cubic Cu<sub>3</sub>AsS<sub>4</sub> (space group P-43m), As-site Mo (MoAs), 1 of 4 replaced | r2SCAN+SOC | density of states N(E) averaged over approximately E<sub>F</sub> ± 0.4 eV: 0.296 states/eV per atom
tetragonal CeMnSi (space group P4/nmm), neutral Mn antisite on the Si site (MnSi), calculated in a cell of 24 atoms | HSE12s | density of states N(E) averaged over approximately E<sub>F</sub> ± 0.4 eV: 0.655 states/eV per atom
tetragonal Zr<sub>2</sub>Ni<sub>2</sub>Sn (space group P4<sub>2</sub>/mnm) | vdW-DF3-opt1 | density of states N(E) averaged over approximately E<sub>F</sub> ± 0.4 eV: 0.581 states/eV per atom
Rh3CuAl2 (space group P4/mmm) | TM | density of states N(E) averaged over approximately E<sub>F</sub> ± 0.4 eV: 0.583 states/eV per atom
hexagonal Ca<sub>5</sub>Ir<sub>3</sub>S<sub>9</sub>O<sub>3</sub> (space group P-62m) | DFT-HSE06 (remark: doubtful: the cells may be in different spin or electronic states, so their differences needn't come from the stated change) | density of states N(E) averaged over approximately E<sub>F</sub> ± 0.4 eV: 0.235 states/eV per atom
HfAu8 (space group I4/mmm) | DFT-r2SCAN | density of states N(E) averaged over approximately E<sub>F</sub> ± 0.4 eV: 0.446 states/eV per atom
tetragonal HfNiAl<sub>5</sub> (space group P4/mmm), Hf-site Zr (ZrHf), 1 of 4 replaced | r2SCAN+rVV10 | density of states N(E) averaged over approximately E<sub>F</sub> ± 0.4 eV: 0.348 states/eV per atom
A15 Mo3Si (space group Pm-3n) | SOGGA | density of states N(E) averaged over approximately E<sub>F</sub> ± 0.4 eV: 0.480 states/eV per atom
trigonal TiMoSi<sub>3</sub>C<sub>5</sub> (space group P3m1), Ti-site Bi (BiTi), 1 of 4 replaced | HSE12s | density of states N(E) averaged over approximately E<sub>F</sub> ± 0.4 eV: 0.172 states/eV per atom
rhombohedral Ta<sub>2</sub>Nb<sub>4</sub>MoC<sub>7</sub> (space group R-3m), C-site B (BC) (site 2 of 4), 4.76% B doping | DFT (LDA) | density of states N(E) averaged over approximately E<sub>F</sub> ± 0.4 eV: 0.393 states/eV per atom
monoclinic Hf<sub>2</sub>ZrTaS<sub>8</sub> (space group C2/m), neutral Zr antisite on the Hf site (ZrHf), calculated in a cell of 36 atoms | SOGGA | density of states N(E) averaged over approximately E<sub>F</sub> ± 0.4 eV: 0.302 states/eV per atom
CaRh4P3 (space group P4/mmm), neutral P vacancy (8-fold site), 32-atom cell | DFT-r2SCAN | density of states N(E) averaged over approximately E<sub>F</sub> ± 0.4 eV: 0.332 states/eV per atom
orthorhombic MnFeZnAl (space group Pmmm) | PBEsol+SOC | density of states N(E) averaged over approximately E<sub>F</sub> ± 0.4 eV: 0.646 states/eV per atom | largest on-site spin moment: 2.752 μB | max. abs. orbital moment on a single atom: 0.059 μB
hexagonal Pt<sub>3</sub>In<sub>2</sub> (space group P6<sub>3</sub>/mmc), In-site Cd (CdIn) (site 2 of 3), 1 of 16 replaced | DFT-PBEsol | density of states N(E) averaged over approximately E<sub>F</sub> ± 0.4 eV: 0.281 states/eV per atom
Ta2Nb4C3 (space group Cm), neutral Nb vacancy (site 3 of 4), 27-atom cell | rev-vdW-DF2 | density of states N(E) averaged over approximately E<sub>F</sub> ± 0.4 eV: 0.501 states/eV per atom
Ta4N5 (space group I4/m), Ca substituting for Ta, 25% Ca | DFT-r2SCAN | density of states N(E) averaged over approximately E<sub>F</sub> ± 0.4 eV: 0.219 states/eV per atom